Q: What does HISS give for V_O + S near the interface of a-ZrO₂ on a-Al₂O₃ (d_int = 0.1 Å (in a-Al₂O₃, from interface #1)) (remark: one site in one model; a metastable level in HSE06; the same calculation in HSE06 missed its lab check)?
A: The (+2/+1) charge transition level above the a-ZrO₂ VBM is 3.01 eV and the (+1/0) charge transition level above the a-ZrO₂ VBM is 2.38 eV.